Pt2CuAl [I4/mmm, #139] by HISS → calculated E_g 0.0 eV